amorphous In-Ga-Zn oxide (In:Ga:Zn = 1:3:6), Zn atom (bonded to 4 O; 3.05 Å from the defect) at an O vacancy holding one H (charge -1; as H on metal; the missing O was bonded to 1 Ga and 3 Zn; nearest metals Ga at 1.7 Å, Zn at 2.0 Å, Zn at 2.7 Å, Zn at 3.1 Å and Zn at 3.2 Å)
functional: r2SCAN
remark: not checked against measurements; a learned potential made the glass; it may ionize in a larger cell; metals trap two of the electrons, and in HSE06 such forms are almost never as stable as charge +1; without the cell's charged background, about 0.2 eV higher per unit of positive charge; with the core hole its sign may differ
Zn 1s binding energy shift without final-state effects, relative to the Zn average in the defect-free film: -0.33 eV
change in the atom's initial-state Zn 1s binding energy on introducing the defect: -0.23 eV